Calculated properties

crystal & space group & case & method & remark & result & lab value \\
\hline
GaPtSi & F-43m, cubic & Pb_Si, 1 in 8 & LDA & - & density of states N(E) averaged over approximately EF ± 0.4 eV 0.306 states/eV per atom & - \\
NiFe2B & Pnma, orthorhombic & - & r²SCAN-L & - & calculated E_gap 0.00 eV & - \\
VTiO4 & P-1, triclinic & S_O (site 3 of 4), 1 in 24 & r2SCAN & - & a 3.788 Å; b 6.290 Å; c 6.610 Å; mean distance between the dopant and its 4 nearest neighbours 2.376 Å; atomic volume change ΔΩ/Ω0 2.676 % & - \\
AlZnAsSe & R3m, rhombohedral & (11-20) surface, 6.0 Å film & HSE06 & - & IP 6.00 eV & - \\
InZr2N MAX phase & - & Si_In, 1 in 8 & r2SCAN & - & density of states N(E) averaged over approximately EF ± 0.4 eV 0.384 states/eV per atom & - \\
Y2CaTe3 & P-3m1, trigonal & neutral Y_i, 24-atom cell & r2SCAN & - & density of states N(E) averaged over approximately EF ± 0.4 eV 0.483 states/eV per atom & - \\
SrCuPtGe2 & I-4m2 & - & r2SCAN & - & density of states N(E) averaged over approximately EF ± 0.4 eV 0.439 states/eV per atom & - \\
CeOBiS2 & P4/nmm & (100) surface, 4.0 Å film & PET-OMat-S (machine-learned potential) & - & surface energy γ 0.30 J m-2 & - \\
HgCdLi2Cs2Se4 & C222, orthorhombic & - & N12 & - & volume per atom 28.5 Å³/atom & - \\
In3As2Sb & P-3m1, trigonal & neutral Vac_In (next to 6 As), 24-atom cell, from the pure elements & HSE06 & doubtful: it includes the strain energy of another functional's geometry & ΔEf 1.60 eV & - \\
NiTi4C2 & Cmcm, orthorhombic & Fe_Ni, 1 in 6 & r2SCAN & - & density of states N(E) averaged over approximately EF ± 0.4 eV 0.534 states/eV per atom & - \\
A15 PtTi3 & - & vanadium substituting for titanium, 1 in 24 & PBEsol & - & density of states N(E) averaged over approximately EF ± 0.4 eV 1.151 states/eV per atom & - \\
ZrHf3Sr4O12 & P-1, triclinic & As_O (site 6 of 6), 1 in 24 & HSE06 & - & a 5.786 Å; b 5.787 Å; c 8.527 Å; mean distance between the dopant and its 2 nearest neighbours 2.525 Å; atomic volume change ΔΩ/Ω0 4.331 % & - \\
SnPtCa & P-62m, hexagonal & (10-10) surface, 19.1 Å film & r²SCAN+SOC & - & work function 3.08 eV & - \\
Mn2IrCo2CuAl2 & P-4m2 & - & TASK & - & magnetization M 1.25 Bohr magnetons per atom & - \\
Mg3S2Se & Immm, orthorhombic & (010) surface, 13.2 Å film & LDA & - & electron affinity 3.27 eV & - \\
ZnCu2Zr & Fm-3m, cubic & (110) surface, 8.7 Å film & HSE06 & - & density of states N(E) averaged over approximately EF ± 0.2 eV 0.245 states/eV per atom & - \\
ilmenite CdSnO3 & R-3 & Be substituting for Cd, 1 in 8 & DD-PBE0 & - & calculated largest energy gap near the Fermi level 3.395 eV; calculated E_gap (HOMO-LUMO) 3.395 eV & undoped CdSnO3 (ilmenite, R-3): band gap = 3.07 eV \\
PtCu3 & Pm-3m & Fe substituting for Pt, 11.1% Fe & LDA & - & density of states N(E) averaged over approximately EF ± 0.4 eV 0.484 states/eV per atom; degree of spin polarisation around EF -25.16 %; total spin moment ms of the cell 3.576 μ_B; highest spin moment of any atom 2.719 μ_B & - \\
Mn4GeS8 & - & (001) film, about 14 Å thick (on the ordered crystal's own axes), with Te for the outermost S & optB88-vdW & doubtful & density of states N(E) averaged over approximately EF ± 0.2 eV 0.515 states/eV per atom; degree of spin polarisation around EF 19.96 %; highest spin moment of any atom 1.583 μ_B & - \\
α-zirconium nitride chloride & Pmmn, orthorhombic & sheet, 1 layer & HSE06+D3(BJ) & - & electron effective mass 0.36 m_e & - \\
SnGeTe3 & - & Al substituting for Ge in a sheet, 1 in 6 & r²SCAN+SOC & doubtful: it includes the strain energy of another functional's geometry & substitution energy -0.68 eV & - \\
AlZn3Ca & I4mm, tetragonal & In_Zn (4-fold site), 1 in 15 & AM05 & - & density of states N(E) averaged over approximately EF ± 0.4 eV 0.400 states/eV per atom & - \\
Sn4Pb2S3Se3 & P-3m1, trigonal & (10-10) surface, 7.2 Å film & HSE06 & - & calculated E_gap 0.88 eV & - \\